Computed values

r2SCAN run on ZnSe (space group Fm-3m), +3% biaxial strain in the (001) plane finished: lowest zone-centre optic mode frequency (negative when imaginary) = -82.85 cm⁻¹
r2SCAN run on Ru2SiGe3 (space group P3m1) finished: density ρ = 7.315 g/cm³, ⟨d_NN⟩ = 2.428 Å, a = 4.027 Å, lattice parameter c = 7.243 Å, mean bond length between the Ru site and its 4 nearest neighbours = 2.426 Å